Computed values

transition-state theory on rev-vdW-DF2//r²SCAN+rVV10 run on OH-terminated amorphous Al2O3 (7.2 OH nm⁻²), reaction O-H* + MoCl5 → O-MoCl4* + HCl at a full inhibitor layer of bis(dimethylamino)dimethylsilane (bound by SiMe2(NMe2)2 + H* → SiC4H12N* + C2H7N; 1.8 per nm²), 1.11 nm² supercell, gas pressure 10 Pa (remark: not checked against measurements; from a constrained structure, not a true saddle; one patch of a glass that a learned potential made; the slab has a lower form; the top may be a constrained point on the way into the layer; with estimated vibrations) finished: log10 of the net rate per site in s⁻¹, ignoring competing reactions (250 °C) = 0.5, log10 of the net rate per site in s⁻¹, ignoring competing reactions (400 °C) = 0.2, log10 of the net rate per site in s⁻¹, ignoring competing reactions (550 °C) = 0.1